Calculated properties

* Au (space group Fm-3m), La on Au's site at the coherent twin boundary on (111), relative to its site in the bulk: PBEsol on rescaled r²SCAN geometries (VASP) (remark: not checked against measurements) segregation energy in a hexagonally stacked layer 0.0 Å from the fault centre -0.054 eV, E_seg (cubic stacking, 2.4 Å from the fault midplane) -0.050 eV
* metallic silver (Ag) (space group Fm-3m), Au_Ag at the (111) CTB, vs. its position in the bulk host: PBEsol on rescaled r²SCAN geometries (VASP) (remark: not checked against measurements) segregation energy in a hexagonally stacked layer 0.0 Å from the fault centre 0.004 eV, E_seg (cubic stacking, 2.4 Å from the fault midplane) 0.001 eV
* GaP (space group F-43m), interstitial Cu at the coherent twin boundary on (111), a rotation twin, charge +1, relative to its lowest site in the bulk on the polar fault's lower-energy side: r²SCAN (VASP) (remark: not checked against measurements; uncertain by about 0.005 eV from the potential step across the fault) site energy ΔE with a coordination shell of 3 P and 3 Ga, 0.0 Å from the central plane of the planar defect 0.158 eV, site energy at 1.2 Å from the fault center toward the cation face, next to 3 P and 3 Ga 0.058 eV, site energy at 2.8 Å from the fault center toward the cation face, next to 4 Ga and 6 P 0.464 eV, relative defect energy ΔE at a site neighbouring 4 P, 2.8 Å from the fault mid-plane on the anion-face side -0.017 eV, site energy at 3.6 Å from the fault center toward the cation face, next to 4 P -0.013 eV, site energy at 3.6 Å from the fault center toward the anion face, next to 4 Ga and 6 P 0.471 eV
* Al3Sc (space group Pm-3m), Nb on Al's site at the coherent twin boundary on (111), a mirror twin, relative to its site in the bulk: PBEsol on rescaled r²SCAN geometries (VASP) (remark: not checked against measurements; the reference site may not be converged) site energy ΔE with a coordination shell of 8 Al and 4 Sc, 0.0 Å from the central plane of the planar defect -0.033 eV, site energy ΔE with a coordination shell of 8 Al and 4 Sc, 2.3 Å from the central plane of the planar defect -0.063 eV